Simulation summary

With PBE0-D3(BJ)/SMD//B3LYP-D4, we obtain for the Si-N bond-breaking reaction in wet etching of silicon nitride (modeled as a Si(NHSiH3)F2-NHSiH3 cluster) by aqueous HF2⁻ with NH4⁺ (3 extra explicit H2O, [preassociated etchant] = 1 M, associative mechanism) (remark: this method missed its lab check; ωB97M-V's Si-N barriers are far below those from measured etch rates) a Gibbs free energy barrier at 25 °C (largest rise from the reactants or any preceding minimum) of 36.8 kJ mol⁻¹ and a log10(k_Eyring/s⁻¹) per bond at 25 °C with 1 mol/L pre-associated etchant of 6.4.

Calculations on Al/ML-WS2 (single adatom) at 3% biaxial tension with HSE06//r2SCAN+rVV10 (remark: the same calculation in r2SCAN+rVV10 missed its lab check on barriers; the program warned about an electronic state; may depend on the cell and k-mesh) yield a lowest hopping diffusion barrier of 0.271 eV.

With PBEsol on rescaled r2SCAN geometries, we obtain for a free-standing 0.65 nm thick (0001) film of Os (P63/mmc) (3 atomic layers, with 7.7 H atoms/nm² adsorbed in an ordered layer on the top face, 300 K, current along [11-20]) (remark: not checked against measurements) a Sharvin conductance per unit width of 10.4 G₀/nm, an area-normalized ballistic conductance of 1.25 ×10¹⁵ S/m², a Sharvin conductance per unit area relative to the bulk value of 1.05, a relative conductivity σ/σ_bulk (constant-τ approximation, same τ for both) of 0.775 and a ballistic conductance relative to the clean film along the same crystal direction of 0.827.

Calculations on the short-circuited TiN(111)/wz-Al0.67Sc0.33N(0001)/TiN(111) heterostructure with each electrode terminated by its Ti plane (8 cation layers, zigzag-chain ordered alloy, rock-salt TiN lattice-matched to the film, abrupt monodomain, interfacial electrode metal plane at the top interface substituted by Nb, polarization directed away from the top interface) with r2SCAN+rVV10 (remark: not checked against measurements; the electrode is strained by up to 5.6%) yield an out-of-plane polarization change ΔPz from the layered hexagonal phase to the film-center structure at zero field of 112.0 μC/cm², a dielectric displacement at the film centre of 115.0 μC/cm² and an out-of-plane lattice strain in the center of the film relative to bulk under the same in-plane strain of 0.8 %.

With r2SCAN+rVV10, we obtain for AlMe2(OiPr) adsorbed on fluorinated anatase TiO2(101), with 5.2 terminal F and 5.2 bridging F per nm² (adsorbed without dissociation, 0.86/nm²) a minimum O-Ti distance between adsorbate O and surface Ti of 1.96 Å, a minimum Al-F distance between adsorbate Al and surface F of 1.81 Å, a largest Al-O bond length change, adsorbed minus free molecule of 0.176 Å, a largest C-O bond length change, adsorbed minus free molecule of 0.054 Å and a largest C-H bond length change, adsorbed minus free molecule of -0.011 Å.

Calculations on a free-standing wire, 0.85 nm across and running along [2-1-10], of Ni2Al3 (No. 164) (17-atom Al10Ni7 repeat unit, axial transport at 300 K) with RPBE on rescaled r2SCAN geometries (remark: not checked against measurements) yield a ballistic conductance at E − EF = -0.2 eV of 3.53 G₀, a ballistic conductance at E − EF = -0.1 eV of 3.31 G₀, a ballistic conductance at E − EF = +0.1 eV of 5.16 G₀ and a ballistic conductance at E − EF = +0.2 eV of 4.85 G₀.

Calculations on a single Hf adatom at a close-packed step of Cu(100) with transition-state theory on r2SCAN+rVV10 (remark: this method missed its lab check on barriers; the adatom is metastable, as it's lower once it enters or rearranges the surface) yield a ledge-diffusion hop rate per path along the step bottom at 25 °C of 2.6e+06 s⁻¹, a ledge-diffusion hop rate per path along the step bottom at 100 °C of 3.9e+07 s⁻¹, a ledge-diffusion hop rate per path along the step bottom at 250 °C of 8.7e+08 s⁻¹ and a ledge-diffusion hop rate per path along the step bottom at 400 °C of 4.8e+09 s⁻¹.

With r2SCAN, we obtain for an O atom (bonded to 1 In and 3 Zn; 2.70 Å from the defect) at an O vacancy (charge 0; the missing O was bonded to 3 In and 1 Zn; nearest metals In at 2.0 Å, Zn at 2.4 Å, In at 2.5 Å, In at 2.5 Å and In at 3.0 Å) in amorphous indium gallium zinc oxide with an atomic ratio of In:Ga:Zn = 1:3:6 (remark: such values missed their lab check; a learned potential made the glass; it may ionize in a larger cell) a C_Q(¹⁷O) of -2.26 MHz and an electric field gradient asymmetry parameter of 0.72.